Simulation summary

We ran r2SCAN on CeSnO4 (P4/mmm) and found that its ΔH_mix relative to CeO2 (Fm-3m) and SnO2 (Fm-3m) is 128.1 meV/atom.